Computed values

Task: estimate the HSE06 ΔSCF on r2SCAN+rVV10 geometries result for a surface Zn atom (bonded to 3 O, and to Cl of the adsorbate; 1.3 Å below the adsorbate-free surface's top heavy atom; one of 2 alike) beside reacted AlCl3 (split into AlCl2 (on O and Zn) and Cl (on Zn)) on hydroxylated wurtzite ZnO(0001), with 5.6 bridging OH per nm² (coverage 0.92 per nm²) (remark: its lab check passed, but had no case like this; the slab has an unscreened polarization field; the slab's own field lowers the top's lines by roughly 0.2 eV against the substrate's; other products may be lower).
Answer: core-level Zn 2p3/2 binding-energy shift (relative to the substrate's own line) 0.45 eV

Task: estimate the ωB97M-V/SMD//B3LYP-D4 with 12 explicit outer waters result for the aqueous species Hg(C₅H₇O₂)(H₂O)₃⁺ (roughly seesaw, singlet, ligand bound by 1 C; ligand, in any protonation state: acetylacetonate).
Answer: total intrinsic atomic orbital charge on the outer waters 0.11 e

Task: estimate the ωB97M-V/SMD//B3LYP-D4 result for the aqueous Si(OH)₂F-OSiH₃ + F⁻ reaction (Si–O cleavage, SiO₂ cluster model) (4 additional explicit water molecules, 1 M etchant, associative mechanism) (remark: this method missed its lab check).
Answer: Gibbs energy barrier at 25 °C (largest rise from the reactants or any minimum reached first) 62.1 kJ/mol, log10 of the Eyring rate per bond in s⁻¹ (25 °C, 1 mol/L of etchant) 1.9 and log10 of the second-order Eyring rate constant per bond in L mol⁻¹ s⁻¹ (25 °C, dilute limit) 2.6

Q: What does r2SCAN-D4/SMD//B3LYP-D4 give for the aqueous cleavage of the Si-N bond of Si(NH2)2(OH)-N(SiH3)2 (a cluster model of silicon nitride) by H2F3⁻ (3 further explicit waters, etchant at 1 mol/L, associative path) (remark: this method missed its lab check; the change with temperature is unreliable; probably overstates the barrier, as another protonated group would leave first; ωB97M-V's Si-N barriers are far below those from measured etch rates)?
A: The log10 of the Eyring rate per bond in s⁻¹ (80 °C, 1 mol/L of etchant) is 1.8.

Q: What does r2SCAN+rVV10 give for free-standing GeO₂ in the rutile structure (P42/mnm, (101) slab, thickness = 6 cation layers) (5 adsorbed HF per face in a 2×1 cell (46 Å²)) (remark: not checked against measurements; some molecules are loosely bound and turn easily; sensitive to the arrangement of H)?
A: The effective coordination number in cation layer 1 (counted from the face with the higher vacuum level) is 5.9, the effective coordination number in cation layer 2 (counted from the face with the higher vacuum level) is 6.0, the effective coordination number in cation layer 3 (counted from the face with the higher vacuum level) is 6.0, the effective coordination number in cation layer 4 (counted from the face with the higher vacuum level) is 6.0, the effective coordination number in cation layer 5 (counted from the face with the higher vacuum level) is 6.0 and the effective coordination number in cation layer 6 (counted from the face with the higher vacuum level) is 5.8.

Task: estimate the r2SCAN + harmonic transition-state theory result for N migration by the interstitial mechanism in Ni3Al in Pm-3m (under 1 bar each of NH3 and H2, as if the solution stayed dilute and no compound formed) (remark: not checked against measurements; run without spin, though r2SCAN would give the crystal moments).
Answer: log10 of the permeability in atoms/(m s) (100 °C) -12.5 and log10 of the permeability in atoms/(m s) (400 °C) 3.9

Q: What does DD-PBE0 on HSE06 geometries give for a defect pair of the P vacancy and In-site Sn (V_P–Sn_In) in zincblende InP (charge +1, spin 1/2, about Cs symmetry, nucleus: P with 4 In at 2.55 to 2.58 Å, 2.55 Å from the atom with the most spin, mean of 2 alike) (remark: this charge is never the stable one; the isotropic part lacks core polarization)?
A: The isotropic ³¹P hyperfine coupling a is 84.5 MHz and the axial ³¹P hyperfine coupling b (A∥ = a + 2b) is 15.6 MHz.

Task: estimate the r2SCAN-D4/SMD//B3LYP-D4 result for the neutral aqueous hydrolysis of Si(OH)₃-F at the Si–F bond (associative mechanism, in pure water, 6 extra water molecules treated explicitly) (remark: this method missed its lab check).
Answer: Gibbs energy barrier at 25 °C (largest rise from the reactants or any minimum reached first) 60.1 kJ/mol and log10 of the Eyring rate per bond in s⁻¹ (25 °C, in pure water) 2.3

Q: What does HSE06 (partly with r2SCAN force constants) + T-matrix and Boltzmann transport give for a substitutional Be atom (Be_C) in diamond (C) (RTA at 300 K, q = +1, S = 3/2, n_def = 1×10²⁰ cm⁻³, without phonon–carrier scattering) (remark: the same calculation in r2SCAN missed its lab check on dopants that give free carriers; leaves out scattering by the defect's spin or reorientation; from a small supercell, whose images affect the defect strongly)?
A: The phonon frequency (below which 50% of the heat is carried) is 6.7 THz and the phonon mean free path (below which 50% of the heat is carried) is 1300 nm.

Task: estimate the PBEsol result for the band of the symmetric Mo-Si stretch of SiH bonded to four Mo (one mode per cell) at the reacting site after the step SiH2* → SiH* + H* (earlier: SiH4 dissociates at its bond to H, then the fragment gives H to the face) on clean Mo(110) surface (1.1 nm² supercell) (remark: not checked against measurements; the product may have lower forms).
Answer: infrared intensity (per cell, field normal to the surface) 0.7 km/mol

Q: What does LAK on r2SCAN geometries give for an O atom (bonded to 1 Ga and 3 Zn; 3.33 Å from the defect) at interstitial H (charge +1; as a hydroxyl; nearest metals Zn at 2.5 Å, Ga at 2.5 Å, Ga at 2.5 Å, Ga at 2.6 Å and Zn at 2.8 Å) in amorphous Ga-Zn oxide (Ga:Zn = 1:1) (remark: such values missed their lab check; a learned potential made the glass; includes a lasting rearrangement of the glass)?
A: The quadrupole coupling C_Q of ¹⁷O is -3.12 MHz.

Q: What does PBEsol give for an isolated Pd atom adsorbed on the basal plane of single-layer 1T-SnS₂ (remark: the same calculation in r2SCAN+rVV10 missed its lab check on metal adatoms)?
A: The adsorption energy from the free atom (negative if bound) is -3.879 eV.

Q: What does r2SCAN+rVV10 give for a neutral Al atom on C's site in clean diamond(001)-2×1 (1.01 nm² cell)?
A: The Bader charge of the Al atom (in the top atomic layer) is 2.23 e and the Bader charge of the Al atom (in the third atomic layer (between the dimer rows)) is 2.41 e.

Task: estimate the HSE06 (relaxed in HSE06) result for amorphous In-Ga-O (In:Ga = 3:1) containing one interstitial O₂ molecule (void-adjacent site whose q = 0 configuration is triplet O₂ with neither O metal-bound) (remark: a learned potential made the glass; not checked against measurements, and a related check on crystals missed; one site in one model).
Answer: transition level below conduction band (0/-1) 0.45 eV and transition level below conduction band (-1/-2) 0.22 eV

Task: estimate the PBEsol ΔSCF on r2SCAN+rVV10 geometries result for a surface Ge atom (bonded to H and 3 Si; 0.4 Å below the adsorbate-free surface's top heavy atom) beside reacted HBr (split into Br (on Si) and H (on Ge)) on clean Si₀.₅Ge₀.₅(100)-p(2×2) with buckled dimers (areal coverage of 0.82 per square nanometer) (remark: its lab check passed, but had no case like this; one random arrangement of the alloy; a 3p hole stands in for the 3d one; other products may be lower).
Answer: core-level Ge 3d5/2 binding energy (from the vacuum level of the adsorbate-free surface, calibrated to one measured line) 34.16 eV and core-level Ge 3d5/2 binding-energy shift (relative to the substrate's own line) 0.23 eV

Task: estimate the r2SCAN result for an O atom (bonded to 1 In, 1 Ga and 1 Zn; 3.57 Å from the defect) at an O vacancy holding one H (charge +1; as H on metal; the missing O was bonded to 1 In, 2 Ga and 1 Zn; nearest metals Ga at 1.8 Å, Zn at 2.2 Å, In at 2.4 Å, Ga at 3.1 Å and Zn at 3.5 Å) in amorphous In-Ga-Zn-O (In:Ga:Zn = 2:3:1) (remark: such values missed their lab check; a learned potential made the glass; includes a lasting rearrangement of the glass).
Answer: quadrupole coupling C_Q of ¹⁷O 3.99 MHz and field-gradient asymmetry η 0.84